Within DFT (LDA), Be2SnPbSb4 [I-4] is found to have a theoretical band gap of 0.00 eV.